Simulation summary

Q: What does r2SCAN give for VCo4Pt in P6/mmm?
A: The interband ε2 (0.5 eV) is 74, the interband ε2 (0.75 eV) is 46, the interband ε2 (1 eV) is 36, the interband ε2 (1.25 eV) is 32, the interband ε2 (1.5 eV) is 36 and the interband ε2 (2 eV) is 30.

Task: estimate the r2SCAN result for Ca3MgPd3 in No. 63.
Answer: interband ε2 (0.5 eV) 71, interband ε2 (0.75 eV) 49, interband ε2 (1 eV) 39, interband ε2 (1.25 eV) 21, interband ε2 (1.5 eV) 13 and interband ε2 (2 eV) 7.4